{"formula": "aqueous [Mn(HO2)(H2O)5]⁺", "case": "octahedral, sextet, ligand bound by 1 O, protonated at O; ligand, in any protonation state: peroxide", "xc": "B3LYP-D4/C-PCM with no outer waters", "bond length from Mn to the ligand's O [Å]": 2.076, "shortest bond length from Mn to water [Å]": 2.229, "longest bond length from Mn to water [Å]": 2.258}